First-principles data

## tetragonal ZnNiRhHf in I-4m2, Mo replacing Hf, 1 in 8
rVV10 results
density of states within about 0.4 eV of the Fermi level: 0.452 states/eV per atom

## tetragonal GaIn2Zr in P4/mmm, Nb replacing Zr, 1 in 8
r2SCAN results
density of states within about 0.4 eV of the Fermi level: 0.413 states/eV per atom

## β-ZrSi in Cmcm, Pb substituting for Si, 1 in 12
PBEsol results
density of states within about 0.4 eV of the Fermi level: 0.359 states/eV per atom

## hexagonal Ru6CaP4 in P-6m2, neutral Ru monovacancy (4-fold site), 33-atom cell
LDA results
remark: doubtful: the average over energy may be far from the value at the Fermi level itself, and can even change the other way
density of states within about 0.4 eV of the Fermi level: 0.590 states/eV per atom

## L21 AlCo2Mn, Rh replacing Co, 1 in 16
r2SCAN results
density of states within about 0.4 eV of the Fermi level: 0.715 states/eV per atom
spin polarisation near the Fermi level: 23.01 %
net spin moment of the cell: 33.29 μB
largest spin moment on one atom: 2.987 μB

## cubic Fe5Si3 in Im-3m
WC results
density of states within about 0.4 eV of the Fermi level: 0.620 states/eV per atom
spin polarisation near the Fermi level: 27.85 %
largest spin moment on one atom: 2.387 μB
observed: Fe5Si3 (D8_8 (Mn5Si3 type), P63/mcm): ordered moment 1.55 μB (for Fe, 0 K, 6g site)

## L12 Cu3Au, Cd replacing Cu, 1 in 24
PBEsol results
remark: doubtful
density of states within about 0.4 eV of the Fermi level: 0.293 states/eV per atom

## TaW2 in I4/mmm
LAK results
density of states within about 0.4 eV of the Fermi level: 0.453 states/eV per atom

## Zr5V2C2N5 in P1, neutral N vacancy (site 3 of 5), 28-atom cell
r²SCAN+rVV10 results
remark: doubtful: the cells may differ in a second way, such as a distortion that only some of them made, so their differences needn't come from the stated change
density of states within about 0.4 eV of the Fermi level: 0.359 states/eV per atom

## hexagonal Pt2Ir3La in P6/mmm, neutral La monovacancy, 36-atom cell
r²SCAN+SOC results
density of states within about 0.4 eV of the Fermi level: 0.906 states/eV per atom

## monoclinic Hf2Se3Te in C2/m, Sb replacing Te, 1 in 4
r2SCAN results
density of states within about 0.4 eV of the Fermi level: 0.160 states/eV per atom

## V2AlC MAX phase in P63/mmc, Ta substituting for V, 1 in 16
PBEsol results
density of states within about 0.4 eV of the Fermi level: 0.529 states/eV per atom

## AlNb4C3 MAX phase
TM results
density of states within about 0.4 eV of the Fermi level: 0.322 states/eV per atom

## tetragonal Ga4ZnSr2Ge3 in P-4m2
SOGGA11 results
density of states within about 0.4 eV of the Fermi level: 0.271 states/eV per atom

## Ba4GeP in P4/mmm, Cl substituting for P, 1 in 4
HSE06 results
density of states within about 0.4 eV of the Fermi level: 0.515 states/eV per atom

## Cr2B in I4/mcm
HSE06 results
density of states within about 0.4 eV of the Fermi level: 0.431 states/eV per atom